Crystal, Space group, Method, Magnetic moment [μ_B/atom]
intermetallic CrNi5, "Cmmm, orthorhombic", vdW-DF-C09, 0.27